## beta-Si3N4 (P63/m), C on Si's site next to C on Si's site, net spin 1 μB at charge +1 and 0 μB at charge 0, in a metastable form at charge +1
HISS + one-dimensional multiphonon theory with HSE06 coupling results
remark: the pair isn't bound at some charges; such values missed their lab check badly, and real capture can be far faster
direct multiphonon hole capture cross-section at room temperature, charge state 0: 1.5e-14 cm²

## Ti_Si in an amorphous HfO$_{2}$/amorphous SiO$_{2}$ stack between TiN(001) electrodes with 1.7 excess O per nm², 2.8 Å from the electrode's outer plane at interface 2 (with the amorphous SiO2), at a site bonded to 4 O, 8.6×10¹³ per cm²
DFT-r2SCAN results
remark: one site in one model; only its sign was checked against measurements
ΔΦ$_{e}$, positive for increasing effective work function: 0.10 eV